DFT results

According to LAK on r²SCAN geometries, a Zn atom (bonded to 4 O; 3.59 Å from the defect) at interstitial H (charge -1; as H on metal; nearest metals Zn at 1.7 Å, Zn at 1.8 Å, Zn at 2.7 Å, Zn at 3.1 Å and Zn at 3.2 Å) in amorphous indium gallium zinc oxide with an atomic ratio of In:Ga:Zn = 5:1:6 (remark: such values missed their lab check; a learned potential made the glass; usually not the lowest form at this charge) has a C_Q (e²qQ/h) of ⁶⁷Zn of 19.1 MHz. At the ωB97X-D3(BJ) level, gaseous InH3(C2H4)⁺ (doublet, rearranged, cation of: (ethylene)trihydridoindium) shows a shortest In–H distance of 1.669 angstrom and a shortest In–C distance of 2.497 angstrom.